* SmMgSn2 in P4/mmm: PBEsol PBEsol gap of the bands other than f, at the valence in the Hubbard-I limit 0.0 eV
* CsEuZnO3 in Cmcm: PBEsol PBEsol gap of the bands other than f, at the valence in the Hubbard-I limit 2.6 eV
* orthorhombic europium scandium oxide EuScO3 in Pnma, no. 62: PBEsol PBEsol gap of the bands other than f, at the valence in the Hubbard-I limit 4.3 eV
* tetragonal intermetallic SmGa4 in I4/mmm, no. 139: PBEsol PBEsol gap of the bands other than f, at the valence in the Hubbard-I limit 0.0 eV
* rhombohedral europium zinc aluminum oxide EuZnAlO4 in R3m, no. 160: PBEsol PBEsol gap of the bands other than f, at the valence in the Hubbard-I limit 2.6 eV
* Sr2YbSbO6 in P21/c: PBEsol PBEsol gap of the bands other than f, at the valence in the Hubbard-I limit 3.8 eV
* tetragonal samarium ruthenium silicide SmRuSi in P4/nmm, no. 129: PBEsol PBEsol gap of the bands other than f, at the valence in the Hubbard-I limit 0.0 eV
* trigonal intermetallic Li3EuBi2 in P-3m1, no. 164: PBEsol PBEsol gap of the bands other than f, at the valence in the Hubbard-I limit 0.0 eV